First-principles data

Q: What does DFT (r2SCAN) give for Ni4Al5O (space group P-4m2)?
A: The ΔH_f is -0.99 eV/atom.

Task: estimate the HSE06, on the structure from r2SCAN+U, of the electrons alone, at long wavelengths result for CaNdNiTaO6 (space group P-1).
Answer: birefringence Δn 0.040 and refractive index n 2.068